First-principles data

AlSb, doped with 10^17.8 cm⁻³ Be, grown at 850 °C with anion share 1 | r2SCAN | common logarithm of the number of holes per cubic centimeter: 17.72 | acceptor level above the valence band maximum: 0.0293 eV | dopant supersaturation: -1.04 eV
TiMgN2 [R-3m, No. 166] | r²SCAN | bulk modulus: 218 GPa
MgLa2BaO5 [I4/mcm, No. 140], ion: Cu, by: interstitial, directions: 1 | r2SCAN (on a learned potential's structures, which DFT didn't relax again where its forces were small, with any size correction from that potential's own relaxations) | Em(Cu_i): 1.80 eV
MnCu2KO6 [R-3, No. 148] | r2SCAN+U | calculated bandgap energy: 0.00 eV
Pt3Ir2OsHf2 [C2/m, No. 12] | r²SCAN | net magnetic moment μ: 0.03 μB per atom
Zn2GaSe3Br [P1] | derived from HSE06, and from the study of doping limits (r2SCAN+rVV10, against HSE06's band edges) | doping-limit window width: 0.88 eV
Ba2CuSi [Pmmn] | r²SCAN | volume: 30.8 Å^3/atom
InP: InP with 1 Mg, 1 P and 1 Zn added, and 2 In removed, in charge state −1, structure f054fe | r²SCAN | energy referenced to the starting point: -2.33 eV